DFT results

Formula	Space group	Case	Functional	Mean outward NN displacement Δr around the defect [Å]	Largest displacement magnitude among host-lattice atoms [Å]
cubic Co4VHf	F-43m	neutral Co monovacancy (v_{Co}), 24 atoms/cell	DFT-PBEsol	0.007	0.185
monoclinic Al3Ru6NbTi2	C2/m	neutral Ru monovacancy (VRu) (next to 4 Al, 1 Nb and 3 Ti), 24 atoms/cell	DFT (r2SCAN)	-0.014	0.057